First-principles data

orthorhombic SrAu4Ga (Cmcm, orthorhombic) by r²SCAN → R at λ = 450 nm 67 %, R at λ = 550 nm 74 %, R at λ = 633 nm 74 %, R at λ = 650 nm 74 %
Y2Ni3RhSi4 (P-4m2) by r²SCAN → R at λ = 450 nm 44 %, R at λ = 550 nm 48 %, R at λ = 633 nm 50 %, R at λ = 650 nm 52 %